Simulation summary

[DFT-r2SCAN] Ta substituting for Al at the Σ9 (221)[1-10] symmetric tilt grain boundary in CsCl-type NiAl, substituting on the most compressed Al site, one solute atom per 0.74 nm² (remark: not checked against measurements): solute binding energy relative to a substitutional site in bulk NiAl, negative if bound = -0.51 eV
[r²SCAN+rVV10//rev-vdW-DF2] SiH3CH3 adsorbed on Si-terminated C54-TiSi2(111) precovered with 4.4 CH3CH(CH3)O per nm², 1.36 nm² cell (remark: the same calculation in rev-vdW-DF2 missed its lab check on clean surfaces; the surface itself rearranges; the layer rearranges into a lower form than its reference; an adsorbed state may be short-lived; the search may have missed a lower arrangement of the layer): adsorption energy E_ads (negative = bound) = -0.19 eV
[r²SCAN on HSE06 geometries] B1 MgO, Ti at the Mg position paired with N at the O position, charge -1, spin 1, about C2 symmetry, nucleus: O with 5 Mg at 2.03 to 2.14 Å and 1 Ti at 2.19 Å, 2.19 Å from the atom with the most spin, mean of 2 alike: ¹⁷O quadrupolar coupling constant C_Q = -0.24 MHz, net spin within the atom's Voronoi cell = 0.042 electrons
[PBEsol on r²SCAN geometries] monolayer of WS2, one impact of a neutral 25 eV Ar atom, incident along the normal, on a line that passes 0.49 Å from S at the top and 1.42 Å from W 1.6 Å below the top, slab at 0 K, at the moment of the greatest force on the projectile (remark: not checked against measurements; one trajectory, not a mean): potential energy referenced to the undisturbed surface and a distant projectile = 11.25 eV
[rev-vdW-DF2] α-cristobalite SiO2(101) with 4.9 single silanols per nm², band of the antisymmetric Si-O stretch of O bonded to Mg and two Si (one mode per cell) at the reacting site after the step Mg-O-H* + HfCl4 → Mg-O-HfCl3* + HCl (earlier: MgCp2 binds at O-H and loses Cp as CpH, then H2O replaces the grafted group's Cp with OH, releasing CpH), 1.6 nm² cell (remark: such values missed their lab check in r2SCAN+rVV10; the product may have lower forms): harmonic wavenumber = 973 cm^-1
[HSE06 ΔSCF on r²SCAN+rVV10 geometries] surface-fluorinated monoclinic HfO2(001) bearing 7.6 bridging fluorine atoms per square nanometer, Si atom (bonded to 3 H and Si; 2.1 Å above the adsorbate-free surface's top heavy atom) of intact adsorbed Si2H6, adsorption density 0.95 nm⁻² (remark: its lab check passed, but had no case like this; one of several forms of this termination; the surface is metastable, as it has a lower form): Si 2p3/2 core-level binding energy (CLBE, from the surface's pre-adsorption vacuum level, aligned to one measured peak) = 106.35 eV
[r²SCAN ΔSCF on r²SCAN+rVV10 geometries] hydroxylated α-Al2O3(0001) slab carrying 15.3 bridging OH groups per square nanometer of surface, C atom (in C3H8AlO2; bonded to H, O and 2 C) of the adsorbed product of the step O-AlMe(OiPr)* + H2O → O-Al(OH)(OiPr)* + CH4 (earlier: AlMe2(OiPr) monomer binds at O-H and loses Me as CH4), adsorption density 0.73 nm⁻² (remark: not checked against measurements; the product may have lower forms): C 1s binding energy shift relative to C bonded to H, O and 2 C in gas-phase AlMe2(OiPr) = -1.59 eV, initial-state part of the C 1s shift (relative to C bonded to H, O and 2 C in gaseous AlMe2(OiPr)) = -0.82 eV
[RPBE on r²SCAN geometries] zinc in place of an nickel atom in amorphous Ni55W45, average over sites (remark: not checked against measurements; a learned potential made the glass; some hops end in hardly any well; only 1 site gave a value; sites were chosen for an easy hop of the host's atom): ΔE‡ for the hop into a neighboring Ni vacancy = 1.58 eV